Calculations on a neutral interstitial copper atom in La3Si2N3O4 (#119) (60-atom cell, chemical potentials of the pure elements) with r²SCAN+SOC yield an E_form of 5.42 eV.

With hybrid DFT (HSE06), we obtain for a neutral barium-site vacancy (9-fold site) in Ba3Ti2O6 (#139) (44-atom cell, chemical potentials of the pure elements) (remark: doubtful: it includes the strain energy of another functional's geometry) an E_form of 1.35 eV.

Calculations on a neutral arsenic-site vacancy (site 1 of 2) in TaNb5As2P4 (#1) (48-atom cell, chemical potentials of the pure elements) with rev-vdW-DF2 (remark: doubtful: it includes the strain energy of another functional's geometry) yield an E_form of 3.80 eV.

Calculations on a neutral phosphorus-site vacancy (next to 4 In) in In5AlP2As4 (#156) (48-atom cell, chemical potentials of the pure elements) with PET-OMat-S (machine-learned potential) yield an E_form of 2.11 eV.

Calculations on a neutral zirconium-site vacancy in ZrTiCu2Si4 (#99) (32-atom cell, chemical potentials of the pure elements) with MS0 (remark: doubtful: it includes the strain energy of another functional's geometry) yield an E_form of 4.57 eV.

Calculations on a neutral gadolinium-site vacancy (5-fold site) in Gd2Cl3 (#12) (supercell size: 30 atoms, chemical potential limit: Cl-rich) with DFT (r2SCAN) yield an E_form of -3.96 eV.

Calculations on a neutral antimony-on-arsenic antisite (site 3 of 3) in Al6As5Sb (#146) (48-atom cell, chemical potentials of the pure elements) with hybrid DFT (HSE06) (remark: doubtful: it includes the strain energy of another functional's geometry) yield an E_form of 0.94 eV.

With OFR2, we obtain for a neutral selenium-site vacancy (next to 1 Mo and 2 V) in Mo3VS6Se2 (#6) (24-atom cell, chemical potentials of the pure elements) (remark: doubtful: it includes the strain energy of another functional's geometry) an E_form of 2.10 eV.

Calculations on a neutral I vacancy (next to 2 Ge) in Cs2GeI4 (I4/mmm) (35-atom cell, from the pure elements) with hybrid DFT (HSE06) (remark: doubtful: it includes the strain energy of another functional's geometry) yield an E_form of 2.12 eV.

Calculations on a neutral chlorine-site vacancy in CsCrVCl6 (#149) (27-atom cell, chemical potentials of the pure elements) with DFT (r2SCAN) yield an E_form of 2.89 eV.

With DFT (LDA), we obtain for a neutral selenium-on-germanium antisite (site 6 of 6) in Ge6SSe4Te (#1) (24-atom cell, chemical potentials of the pure elements) (remark: doubtful: it includes the strain energy of another functional's geometry) an E_form of 1.37 eV.

With hybrid DFT (HSE06), we obtain for a neutral aluminum interstitial in In2Ga3Al2Sb7 (#44) (28-atom cell, chemical potentials of the pure elements) (remark: doubtful: it includes the strain energy of another functional's geometry) an E_form of 2.59 eV.

Calculations on a neutral mercury interstitial in MgCd2Hg2Te5 (#8) (30-atom cell, chemical potentials of the pure elements) with DFT (r2SCAN) yield an E_form of 1.27 eV.

Calculations on a neutral calcium-on-tin antisite in Ca2Pd4InSn (#164) (32-atom cell, chemical potentials of the pure elements) with hybrid DFT (HSE06) (remark: doubtful: it includes the strain energy of another functional's geometry) yield an E_form of 0.88 eV.

With DFT (r2SCAN), we obtain for a neutral nitrogen-site vacancy in Sr6N2BiSb (#225) (30-atom cell, chemical potentials of the pure elements) an E_form of 3.07 eV.

With vdW-DF3-opt2, we obtain for a neutral gallium-on-arsenic antisite in Ga4NP2As (#156) (32-atom cell, chemical potentials of the pure elements) (remark: doubtful: it includes the strain energy of another functional's geometry) an E_form of 1.07 eV.

Calculations on a neutral cobalt-site vacancy (next to 4 Al, 4 Co, 3 Ni and 1 Pt) in Co4PtNiAl2 (#12) (32-atom cell, chemical potentials of the pure elements) with hybrid DFT (HSE06) (remark: doubtful: it includes the strain energy of another functional's geometry) yield an E_form of 1.08 eV.

With DFT (PBEsol), we obtain for a neutral vanadium-site vacancy (site 1 of 7) in V13Pd3 (#38) (supercell size: 32 atoms, chemical potential limit: V-rich) an E_form of 2.72 eV.

Calculations on a neutral antimony-site vacancy in Sc10Ga3Sb3 (#189) (32-atom cell, chemical potentials of the pure elements) with DFT (PBEsol) yield an E_form of 3.81 eV.

With DFT (PBEsol), we obtain for a neutral hafnium-on-vanadium antisite in Hf2VPtN (#123) (30-atom cell, chemical potentials of the pure elements) an E_form of 0.39 eV.

Calculations on a neutral Ir vacancy in IrAsTe (P21/c) (24-atom cell, from the pure elements) with WC (remark: doubtful: it includes the strain energy of another functional's geometry) yield an E_form of 3.10 eV.

With r²SCAN+D3(BJ)-ATM, we obtain for a neutral Si vacancy (6-fold site) in MgScPt4Si2 (Amm2) (24-atom cell, from the pure elements) an E_form of 2.43 eV.

Calculations on a neutral hafnium interstitial in Hf5S6Se2Te2 (#8) (30-atom cell, chemical potentials of the pure elements) with optB86b-vdW (remark: doubtful: it includes the strain energy of another functional's geometry) yield an E_form of -0.87 eV.

Calculations on a neutral Si vacancy (site 1 of 3) in SiGe (P63mc) (36-atom cell, Ge-rich) with DFT (r2SCAN) (remark: doubtful) yield an E_form of 2.53 eV.